First-principles data

Nb<sub>3</sub>Ru<sub>2</sub>Al (P4/mmm, #123)
functional: PET-OMat-S (machine-learned potential)
ΔE<sub>f</sub>: -0.19 eV/atom